Computed values

* monoclinic HfO2 (P2_1/c, #14), Si-W pair (Si_Hf–W_Hf), charge 0, spin 1, about C1 symmetry, nucleus: Hf with 7 O at 2.07 to 2.30 Å, 3.33 Å from the atom with the most spin: HSE06 Voronoi spin population of the atom 0.005 electrons, l = 0 projected spin population in the atom's PAW sphere 0.001 electrons, atomic d spin population ρ_d (PAW sphere) 0.004 electrons
* reaction Co(EtCp)2(g) + AlH(CH3)2(g) → CoAl(s) + 2 cyclo[C(CHCH3)CHCHCHCH](g) + 1/2 H2(g) + 2 CH4(g): ωB97M(2) with measured sublimation enthalpies and rev-vdW-DF2's formation energy of the solid (remark: the same calculation in ωB97M-V missed its lab check) ΔH_rxn(298 K) 0.58 eV
* diffusion of the interstitial C along the Σ7 (321)[-111] symmetric tilt grain boundary in CsCl-type RuAl: PBEsol (remark: not checked against measurements) migration activation energy E_a,m parallel to [-111] 1.66 eV, migration activation energy E_a,m parallel to [1-45] 2.27 eV, migration barrier along the easiest direction, referenced to bulk -0.07 eV, migration barrier in the easiest direction minus the bulk's, plus the segregation energy -1.29 eV
* monoclinic ZrO2, Sr-Ta pair (Sr_Zr–Ta_Zr), charge -2, spin 1/2, about C1 symmetry, nucleus: O with 1 Zr at 1.99 Å, 1 Ta at 2.00 Å and 1 Sr at 2.44 Å, 2.0 Å from the atom with the most spin: PBEsol on HSE06 geometries isotropic hyperfine interaction with the oxygen-17 nucleus 5.08 MHz, axial component of the ¹⁷O hyperfine tensor, (A∥ − A_iso)/2 -1.45 MHz, Voronoi spin population of the atom 0.030 electrons
* amorphous In-Ga-Zn oxide (In:Ga:Zn = 1:3:2), Ga atom (bonded to 5 O; 2.51 Å from the defect) at interstitial H (charge +1; as a hydroxyl; nearest metals Ga at 2.5 Å, Ga at 2.5 Å, Ga at 3.3 Å, Zn at 3.4 Å and Ga at 3.5 Å): r2SCAN (remark: such values missed their lab check; a learned potential made the glass; the sign means little, as η is near 1) ⁷¹Ga quadrupolar coupling constant C_Q 7.5 MHz, EFG asymmetry parameter η 0.91
* orthorhombic Ni2Si (Pnma, #62), Ni vacancy diffusion, self-diffusion, lattice parameters b < a < c, rich limits from the elemental reference phases or the onset of spontaneous vacancy formation, neglecting other compounds: PBEsol on r2SCAN geometries (remark: the same calculation in r2SCAN missed its lab check; diffusion in real samples may be far faster) Q with thermal equilibrium vacancies (Ni-rich limit) 2.36 eV, Q with thermal equilibrium vacancies (Si-rich limit) 1.42 eV
* dissociation of adsorbed HCOOH into adsorbed CHOH and O on Ir(111) at an EtCp precoverage of 1.9 nm⁻², lateral cell area: 1.61 nm²: harmonic transition-state theory on rev-vdW-DF2 (remark: this method missed its lab check on clean surfaces' barriers; any barrier to entering the layer is left out) log10 of the reactive uptake coefficient at 300 °C, excluding site blocking by the layer -6.6
* H transfer to the surface (Ta(CH3)3Cl2* → Ta(CH2)(CH3)2Cl2* + H*) on the Al-terminated Al3Ta(110) slab with a preadsorbed Cl layer of 7.2 atoms nm⁻², lateral cell area: 1.4 nm²: harmonic transition-state theory on r2SCAN+rVV10//rev-vdW-DF2 (remark: the same calculation in rev-vdW-DF2 missed its lab check on clean surfaces' barriers; the layer has a lower arrangement that the search missed; the surface itself rearranges; counts from the reactant's rearranged layer; may include a further rebuilding of the surface; a lower path may have been missed; may be too fast, as any rise to the separated fragments isn't counted) log10 of the reactive uptake coefficient at 300 °C, excluding site blocking by the layer -11.9